Calculated properties

Within r²SCAN molecular dynamics, one impact of a neutral 25 eV Ar atom on bare (-111)-oriented monoclinic HfO2 surface (incident at 30° from the normal, on a line that passes 1.97 Å from O 1.0 Å below the top and 0.48 Å from Hf 1.5 Å below the top, slab at 0 K) (remark: one trajectory, not a mean) is found to have a kinetic energy of the retained atoms at the end of the 251 fs run of 5.20 eV, a ΔE_pot(t_end = 251 fs) of 5.02 eV and an energy extracted by the damping forces emulating the rest of the solid over the whole 251 fs run of 1.81 eV. Within GGA-PBEsol, isolated Cu_ad on Pt(111) with a 1/4 ML I adlayer (remark: the added element's arrangement is assumed) is found to have a shortest interatomic distance to I at the equilibrium adsorption site (lowest in energy) of 2.53 Å, an adsorption height at the most stable site, measured from the clean surface's topmost atom of -0.22 Å, a Bader partial charge at the energetically preferred site of 0.33 e and a magnitude of the Hirshfeld atomic spin population N↑ − N↓ of the adatom at the minimum-energy site of 0.00 Bohr magnetons. Within HSE, Zn_i near the a-Al2O3/a-InGaZn4O7 interface (0.7 Å into the amorphous Al2O3 from interface 1, bonded to 4 O at charge +2) (remark: one site in one model; shallow levels aren't counted; includes a wider rearrangement of the stack) is found to have a stable charge state q for any E_F in the a-InGaZn4O7 gap of 2 e. A Ga atom (bonded to 4 O; to 5 O without the defect; 2.38 Å from the defect) at interstitial H (charge +1; as a hydroxyl; nearest metals Zn at 2.4 Å, Ga at 2.4 Å, In at 2.6 Å, In at 2.6 Å and In at 2.7 Å) in amorphous In-Ga-Zn-O (In:Ga:Zn = 1:2:1) was studied in HSE06 on r²SCAN geometries (remark: such values missed their lab check; a learned potential made the glass), where its ⁷¹Ga quadrupolar coupling constant C_Q equals 17.1 MHz. Within rev-vdW-DF2, CF2C(O)O on Ir(111) with 7.8 preadsorbed F atoms per nm² (1.03 nm² cell) is found to have a closest O(ads)–Ir(surf) contact of 2.06 Å, a closest C(ads)–Ir(surf) contact of 2.12 Å, an intramolecular O–C bond length of the adsorbed species of 1.29 Å, a d_C–C of the adsorbed species of 1.52 Å and an intramolecular C–F bond length of the adsorbed species of 1.35 Å. Within DD-PBE0 on HSE06 geometries, the oxygen-silicon pair (O_{C}–Si_{C}) in 4H-silicon carbide (4H polytype, charge +1, spin 1/2, on the hexagonal site of C and the quasi-cubic site of C, about Cs symmetry) (remark: this charge is never the stable one) is found to have a total spin population on the C atoms of 0.20 electrons, a total spin population on the O atoms of 0.10 electrons and a total spin population on the Si atoms of 0.70 electrons. Within r²SCAN + one-dimensional multiphonon theory with HSE06 coupling, Hf on In's site next to a vacancy of Ga in InGaZnO4 (P2/m) (with its cations ordered, on the In site with 6 O neighbours at a mean 2.19 Å, net spin 1 μB at charge +1 and 2 μB at charge 0, in a metastable form at charge +1) (remark: may be a broken-symmetry spin state; one charge is never the lowest (negative U); one charge would lose its carrier to a band; such values missed their lab check badly, and real capture can be far faster) is found to have a hole-capture cross section of the 0 charge state at 300 K, direct multiphonon process of 4.7e-18 cm². Within r²SCAN+rVV10//rev-vdW-DF2, HCHO on Mo(110) with 6.2 preadsorbed I atoms per nm² (1.12 nm² cell) (remark: the same calculation in rev-vdW-DF2 missed its lab check on clean surfaces) is found to have an adsorbate binding energy (negative = attractive) of -1.61 eV and a change in adsorption energy relative to the clean surface (positive = weaker binding) of 1.07 eV. Within RPBE//rev-vdW-DF2, the reaction Si2Cl6* → 2 SiCl3* on Ni/Si-terminated NiSi(111) precovered with 1.9 Me-amd per nm² (1.54 nm² cell, Me-amd: N,N'-dimethylacetamidinate) (remark: the search may have missed a lower arrangement of the layer; only an estimate, as no saddle converged; the clean surface's cell may differ in width; the clean surface's value is doubtful) is found to have a ΔE_TS relative to the clean surface (gas-phase reference for both) of 0.30 eV. Within HSE06 on r²SCAN+rVV10 geometries, rock salt Zn0.67Mg0.33O with S on 8.33% of the anion sites (stress-free, one quasi-random Zn32Mg16O44S4 cell) (remark: this method missed its lab check) is found to have a computed E_g (counting any defect levels) of 2.97 eV. Within LAK on r²SCAN geometries, a Zn atom (bonded to 4 O; 3.66 Å from the defect) at interstitial H (charge -1; as a hydroxyl; nearest metals Zn at 2.3 Å, Zn at 2.5 Å, Zn at 2.7 Å, In at 2.7 Å and In at 2.7 Å) in amorphous oxide of In and Zn in the atomic ratio 1:3 (remark: such values missed their lab check; a learned potential made the glass; it may ionize in a larger cell; metals trap two of the electrons, and in HSE06 such forms are almost never as stable as charge +1) is found to have a C_Q (e²qQ/h) of ⁶⁷Zn of 10.9 MHz. Within transition-state theory on r²SCAN+rVV10, the etch step (*N)2(*NH)SiF + HF(g) + NH3(g) → (*N)2SiF2···*NH2 + NH3(g) (HF adding across the Si-N back bond (to *NH), with NH3 as the proton's relay) on (0001) surface of β-Si3N4 with 6.0 NH2 nm⁻² and 6.0 NH nm⁻² (1.50 nm² cell) (remark: this method missed its lab check on barriers) is found to have a lg(k/s⁻¹) at 25 °C, reactant already adsorbed of -14.5, a lg(k/s⁻¹) at 250 °C, reactant already adsorbed of -3.2 and a lg(k/s⁻¹) at 600 °C, reactant already adsorbed of 2.7. An O atom (bonded to 2 In and 2 Zn at 2.03 to 2.44 Å) in amorphous In-Ga-Zn-O (In:Ga:Zn = 5:1:6) (defect-free, quenched sample 7) was studied in HSE06 on r²SCAN geometries (remark: such values missed their lab check; a learned potential made the glass), where its ¹⁷O quadrupole coupling constant (C_Q) equals -2.64 MHz. A substitutional platinum impurity (Pt_{C}) in cubic carbon (Fd-3m) (net spin 3 μB at charge -1 and 2 μB at charge -2) was studied in DD-r²SCAN (remark: such values missed their lab check), where its emission FWHM at 0 K for hole capture in charge state -2 equals 0.18 eV. Within r²SCAN, interstitial Br in CoSi (P213) (most stable site, Br next to 3 Co and 3 Si, host Co displaced off the lattice sites) is found to have a Br LVM energy (lowest of 3 modes, fixed host) of 24 meV, a ħω_2 of Br in the frozen host (ω_1 ≤ ω_2 ≤ ω_3) of 27 meV and a highest Br vibrational frequency ħω in the rigid-lattice approximation of 37 meV. the reaction Ru(C6H6)* → Ru(cyclo[CCHCHCHCHCH])* + H* on Ru(0001) was studied in harmonic transition-state theory on r²SCAN+rVV10//rev-vdW-DF2 (remark: the same calculation in rev-vdW-DF2 missed its lab check on barriers; an adsorbate's ring lies on the surface, and has nearly left its metal), where its log10 k_b (s⁻¹ per site, unit coverages) at 300 °C equals 0.5.